rhombohedral dibismuth tritelluride, lanthanum atom occupying a bismuth lattice site / HSE06 / dNN(La–Te) at q = 0 3.20 angstrom / off-center displacement of La (charge state 0) 0.08 angstrom